DFT results

formula & space group & method & formation enthalpy [eV per atom] \\
\hline
LiMnO4 & Cmcm & DFT-PBE & -1.50 \\
cubic potassium hexafluorotantalate & Fm$\bar{3}$m & r²SCAN0 & -3.58 \\